DFT results

optB86b-vdW predicts that ScAgSe2 in C2/m has a m<sub>e</sub>* of 0.83 m_0.

rev-vdW-DF2 predicts that Sc<sub>3</sub>InAlN<sub>5</sub> in R3m, #160 (at p = 4 GPa) has a m<sub>e</sub>* of 0.47 m_0.

SCAN+rVV10 predicts that cubic AgTaO<sub>3</sub> has a m<sub>e</sub>* of 0.35 m_0.

LDA predicts that C2H6Cl5SeTa in Cmc21 (+3.38% shear strain between [001] and [100]) (remark: doubtful) has a m<sub>e</sub>* of 3.76 m_0.

GAM predicts that FrAg<sub>2</sub>CuSe<sub>2</sub> in C2/m, #12 has a m<sub>e</sub>* of 0.37 m_0.

PBEsol+D3 predicts that O<sub>2</sub>ClF in Cc, #9 (remark: doubtful) has a m<sub>e</sub>* of 3.11 m_0.

GGA-PBEsol gives RbLi2BrCl2 in #71 (-0.8% uniaxial strain along [010]) a m<sub>e</sub>* of 0.39 m_0.

HSE06 gives Ge<sub>6</sub>SSe<sub>3</sub>Te<sub>2</sub> in P3m1, #156 (+3% biaxial strain in (0001), no Poisson relaxation) a m<sub>e</sub>* of 0.26 m_0.

rVV10 gives C7H4I2O in P21 a m<sub>e</sub>* of 3.68 m_0.

r²SCAN predicts that Hg3Cd5S7Se in P3m1 has a m<sub>e</sub>* of 0.08 m_0.

r²SCAN gives InSc<sub>2</sub>Al<sub>4</sub>N<sub>7</sub> in R3m, #160 a m<sub>e</sub>* of 0.42 m_0.

r²SCAN predicts that orthorhombic BeHgZn3Te5 in Imm2, no. 44 has a m<sub>e</sub>* of 0.12 m_0.

TASK gives AlB<sub>6</sub>As<sub>7</sub> in R3, #146 a m<sub>e</sub>* of 0.30 m_0.

HSE06 gives Pb<sub>3</sub>Zn<sub>3</sub>S<sub>4</sub>Te<sub>2</sub> in P3m1, #156 a m<sub>e</sub>* of 0.98 m_0.

SCAN gives HgAl<sub>4</sub>As<sub>4</sub>Se in R3m, #160 a m<sub>e</sub>* of 0.12 m_0.

vdW-DF2 gives CaTiBr<sub>5</sub> in C2/c, #15 (remark: doubtful) a m<sub>e</sub>* of 2.67 m_0.

PBEsol+D3(BJ) predicts that C<sub>7</sub>H<sub>8</sub>Te in P2<sub>1</sub>, #4 (remark: doubtful) has a m<sub>e</sub>* of 2.51 m_0.

HSE06+D3 gives 1T-SnS<sub>2</sub> (+2.4% shear, axes [1-100] and [11-20]) a m<sub>e</sub>* of 0.45 m_0.

rVV10 predicts that C<sub>3</sub>H<sub>6</sub>N<sub>10</sub>O<sub>3</sub> in P1, #1 (at p = 6 GPa) (remark: doubtful) has a m<sub>e</sub>* of 4.63 m_0.

r2SCAN+D3(BJ) predicts that naphthalene (C<sub>10</sub>H<sub>8</sub>) (at p = 1.5 GPa) has a m<sub>e</sub>* of 2.72 m_0.

HSE06 predicts that Mg<sub>4</sub>ZnSeTe<sub>4</sub> in Cm, #8 ((001)-plane biaxial strain: +1.5%) has a m<sub>e</sub>* of 0.18 m_0.

r2SCAN+D3(BJ) predicts that ScSb3Se4Te2 in Cm (-1% uniaxial strain along [010]) has a m<sub>e</sub>* of 0.32 m_0.

rev-vdW-DF2 predicts that Hf4ZrS6Se4 in P3m1 (at 0.5 GPa) has a m<sub>e</sub>* of 0.53 m_0.

HSE06 gives LiTaO<sub>3</sub> in Cmmm, #65 a m<sub>e</sub>* of 0.51 m_0.

r²SCAN predicts that K<sub>2</sub>PdO<sub>2</sub> in Cmc2<sub>1</sub>, #36 (remark: doubtful) has a m<sub>e</sub>* of 2.19 m_0.

r²SCAN predicts that MgCd<sub>3</sub>Zn<sub>2</sub>Se<sub>6</sub> in Cm, #8 ((001)-plane biaxial strain: -1.5%) has a m<sub>e</sub>* of 0.13 m_0.

HSE06 gives CdZn<sub>3</sub>S<sub>2</sub>Se<sub>2</sub> in Cmm2, #35 a m<sub>e</sub>* of 0.16 m_0.

HSEsol predicts that In<sub>2</sub>O<sub>3</sub> in Cmc2<sub>1</sub>, #36 has a m<sub>e</sub>* of 0.30 m_0. When In2O3 (Ia-3) is measured, the electron mass is 0.3 m_e (density-of-states).

rev-vdW-DF2 predicts that SiCl<sub>3</sub> in R-3, #148 (+0.75% shear, axes [1-100] and [11-20]) (remark: doubtful) has a m<sub>e</sub>* of 1.47 m_0.

GGA-PBEsol gives Ca<sub>4</sub>Ti<sub>3</sub>O<sub>10</sub> in I4/mmm, #139 a m<sub>e</sub>* of 0.56 m_0.

r2SCAN+D3(BJ) predicts that CH<sub>3</sub>Br in Cmc2<sub>1</sub>, #36 has a m<sub>e</sub>* of 0.83 m_0.

r²SCAN predicts that Zn2Ga2N2SO in Pm has a m<sub>e</sub>* of 0.16 m_0.